- α-cristobalite SiO2(101) with 4.9 single silanols per nm², band of the O-H stretch of weakly hydrogen-bonded OH bonded to Si and Zn (one mode per cell) at the reacting site before the step Zn-O-H* + Hf(NMe2)4 → Zn-O-Hf(NMe2)3* + HNMe2 (earlier: ZnMe2 binds at O-H and loses Me as CH4, then H2O replaces the grafted group's Me with OH, releasing CH4), 1.6 nm² cell: r2SCAN+rVV10 (remark: such values missed their lab check in r2SCAN+rVV10; rough for a hydrogen-bonded group) ν_anh (Morse estimate) 3475 1/cm